{"compound": "Zr4Te3Se", "space_group": "Pm", "method": "SevenNet-0 (machine-learned potential)", "remark": "doubtful: the cell and its end members may not have kept one structure", "energy of mixing from ZrTe and ZrSe in the Pnma structure [meV/atom]": 29.65}